Simulation summary

Within transition-state theory on optB88-vdW//r2SCAN+rVV10, (cyclopentadienyl)trimethoxohafnium adsorbed on a full inhibitor layer of butanethiol (bound by BuSH + OH* → C4H9S* + H2O; 3.3 per nm²) on OH-terminated amorphous HfO2 (6.7 OH nm⁻²) (surface cell area 1.19 nm²) (remark: not checked against measurements; one patch of a glass that a learned potential made; with estimated vibrations) is found to have an Arrhenius E_a for molecular desorption at 250 °C of 0.85 eV, a log10 of the molecular desorption rate constant in s⁻¹ at 150 °C of 8.2, a log10 of the molecular desorption rate constant in s⁻¹ at 250 °C of 10.2 and a log10 of the molecular desorption rate constant in s⁻¹ at 350 °C of 11.5.
Dicarbonyl(cyclopentadienyl)cobalt adsorbed on a full inhibitor layer of bis(dimethylamino)dimethylsilane (bound by SiMe2(NMe2)2 + H* → SiC4H12N* + C2H7N; 2.1 per nm²) on OH-terminated amorphous SiO2 (4.1 OH nm⁻²) (surface cell area 1.45 nm²) was studied in transition-state theory on HSE06-D3(BJ)//r2SCAN+rVV10 (remark: not checked against measurements; one patch of a glass that a learned potential made; the slab has a lower form; with estimated vibrations), where its Arrhenius E_a for molecular desorption at 250 °C equals 0.55 eV, its log10 of the molecular desorption rate constant in s⁻¹ at 150 °C equals 10.6, its log10 of the molecular desorption rate constant in s⁻¹ at 250 °C equals 11.9 and its log10 of the molecular desorption rate constant in s⁻¹ at 350 °C equals 12.7.
Within transition-state theory on optB88-vdW//r2SCAN+rVV10, H2 adsorbed on TiN(111) covered by a full O layer sitting where the next N layer would be, one-third H-terminated, with the O-MoO2Br* formed by O-H* + MoO2Br2 → O-MoO2Br* + HBr (surface cell area 0.93 nm²) (remark: not checked against measurements; the reference surface relaxed to a lower form) is found to have an Arrhenius E_a for molecular desorption at 250 °C of 0.01 eV, a log10 of the molecular desorption rate constant in s⁻¹ at 150 °C of 11.9, a log10 of the molecular desorption rate constant in s⁻¹ at 250 °C of 11.9, a log10 of the molecular desorption rate constant in s⁻¹ at 350 °C of 11.9 and a log10 of the molecular desorption rate constant in s⁻¹ at 450 °C of 11.9.
Within transition-state theory on rev-vdW-DF2//r2SCAN+rVV10, Mo(CO)6 adsorbed on a full inhibitor layer of trimethoxy(phenyl)silane (bound by SiPh(OMe)3 → SiC9H13O3* + ½ H2; 1.3 per nm²), less one molecule per cell, on clean (110) facet of W (surface cell area 1.48 nm²) (remark: not checked against measurements; the adsorbed molecule has taken so much charge that it has all but reacted; with estimated vibrations) is found to have an Arrhenius E_a for molecular desorption at 250 °C of 4.61 eV, a log10 of the molecular desorption rate constant in s⁻¹ at 150 °C of -35.5, a log10 of the molecular desorption rate constant in s⁻¹ at 250 °C of -24.9 and a log10 of the molecular desorption rate constant in s⁻¹ at 350 °C of -17.8.
Within transition-state theory on r2SCAN+rVV10, Si(NCO)4 adsorbed on a full inhibitor layer of (dimethylamino)trimethylsilane (bound by SiMe3(NMe2) → SiC5H14N* + ½ H2; 1.9 per nm²), less one molecule per cell, on clean (0001) facet of Ru (surface cell area 1.57 nm²) (remark: not checked against measurements; with estimated vibrations) is found to have an Arrhenius E_a for molecular desorption at 250 °C of 3.74 eV, a log10 of the attempt frequency for molecular desorption in s⁻¹ at 250 °C of 22.9, a log10 of the molecular desorption rate constant in s⁻¹ at 150 °C of -21.7, a log10 of the molecular desorption rate constant in s⁻¹ at 250 °C of -13.2 and a log10 of the molecular desorption rate constant in s⁻¹ at 350 °C of -7.4.
Tricarbonyl(trimethylenemethane)ruthenium adsorbed on a full inhibitor layer of pyridine (bound by pyridine → C5H4N* + H*; 2.0 per nm²) on amorphous MoO3 with 4.1 × 10¹⁴ OH/cm² (model of Mo native oxide) (surface cell area 1.46 nm²) was studied in transition-state theory on rev-vdW-DF2//r2SCAN+rVV10 (remark: not checked against measurements; a structure isn't fully relaxed; one patch of a glass that a learned potential made; with estimated vibrations), where its Arrhenius E_a for molecular desorption at 250 °C equals 0.63 eV, its log10 of the molecular desorption rate constant in s⁻¹ at 150 °C equals 10.0, its log10 of the molecular desorption rate constant in s⁻¹ at 250 °C equals 11.5 and its log10 of the molecular desorption rate constant in s⁻¹ at 350 °C equals 12.4.
MoF6 adsorbed on a full inhibitor layer of butanethiol (bound by BuSH → C4H9S* + ½ H2; 5.9 per nm²) on bare Mo(110) (1.54 nm² cell) was studied in transition-state theory on optB88-vdW//r2SCAN+rVV10 (remark: not checked against measurements; each molecule is taken to wait as the bound ion; the adsorbed precursor is ionized, so this holds only at about one per cell; with estimated vibrations), where its Arrhenius E_a for molecular desorption at 400 °C equals 1.28 eV, its log10 of the molecular desorption rate constant in s⁻¹ at 250 °C equals 3.0, its log10 of the molecular desorption rate constant in s⁻¹ at 400 °C equals 5.8 and its log10 of the molecular desorption rate constant in s⁻¹ at 550 °C equals 7.5.